Compound & Symmetry & System & Method & Remark & Calculated electronic band gap [eV] \\
\hline
Mg₄Ge₃Se₅Te₂ & R3m & -1% biaxial strain parallel to (0001) & HSE06 & - & 0.94 \\
TlIF6 & R-3m & - & MS2 & - & 3.66 \\
Pb4HgSe5 & I4/mmm & - & PBEsol & - & 0.00 \\
Sn7Si2C & R3m & - & r2SCAN & - & 0.00 \\
Ta₅WCr₄ & P4/mmm & - & AM05 & - & 0.00 \\
LaYO₃ & P2/c & - & HSE06 & - & 5.42 \\
RuTeCl & P1 & - & HSE06 & doubtful: the cells may differ in a second way, such as a distortion that only some of them made, so their differences needn't come from the stated change & 0.46 \\
LaYAl₂O₆ & Pmma & ordered Pmma structure with 67% unlike-atom pairs & PBEsol & - & 3.95 \\
NiSeO₃ & Pnma & -1.5% biaxial strain parallel to (001) & HSE06 & not the ground state & 4.15 \\
Sn₃Se₂Te & P-3m1 & initial symmetry P3m1 & rev-vdW-DF2 & - & 0.00 \\
V₆MnCo & Cmmm & - & HSE06 & - & 0.00 \\
Cu₂SiSe₄ & I-42m & +2.4% equibiaxial strain in (110), other strain components zero & PBEsol+DMFT & - & 0.00 \\
PdAuCu₂In₈ & I4/mmm & - & HSE06 & - & 0.00 \\
AgCu₃Ga₃ & I4mm & - & MS1 & - & 0.00 \\
AgCu₃Zn₄ & P4/mmm & uniaxial strain ε = -1.5% along [001] & r2SCAN-L & - & 0.00 \\
Ti5Ir6Al & Immm & - & HSE12 & - & 0.00 \\
HgMg₃S₂Te₂ & R3m & - & PBEsol & - & 0.22 \\
LaAgSbF & P4/nmm & -3% [001] uniaxial strain, lateral dimensions fixed & MS-B86bl & - & 0.00 \\
Ge₂N₂O & Cmc2₁ & - & rSCAN & - & 3.46 \\
ErLuNi₂Ga₄ & Amm2 & - & HSE06 & - & 0.00 \\
SiH₄ & I-43m & -2.4% equibiaxial strain in (111), other strain components zero & optPBE-vdW & - & 6.84 \\
ScInTeS₅ & P1 & - & MS1 & - & 1.91 \\
CSe₂ & Cmce & - & HSE06+D3 & - & 3.24 \\
AlB₂ & P6/mmm & sheared by +2.4% between the [11-20] and [1-100] axes & HSE06 & - & 0.00 \\
CdCoAl₄O₈ & F-43m & - & B1WC & - & 3.98 \\
Zr6FeCd5 & Immm & at 4 GPa & OFR2 & - & 0.00 \\
Ti2Ag5 & R-3m & - & PBEsol & - & 0.00 \\
CO2 & Pbcn & - & HSE06+D3 & - & 8.35 \\
orthorhombic MnCoSi & Pnma & uniaxial strain ε = +2% along [010] & PBEsol+SOC & - & 0.00 \\
ZrSnTe₄ & Cmc2₁ & uniaxial strain ε = +0.75% along [010] & B1WC & - & 0.89 \\
Pd₇Cu & Fm-3m & - & WC & - & 0.00 \\
In2Ga3As3Sb2 & R3m & - & PBEsol & - & 0.00 \\